{"compound": "Mn5Si3", "space_group": "P6_3/mcm", "method": "PBEsol", "unit-cell parameter a [Å]": 6.662, "c-axis length [Å]": 4.526, "experimental value": "a = 6.91, c = 4.814 Å (Mn5Si3 type)"}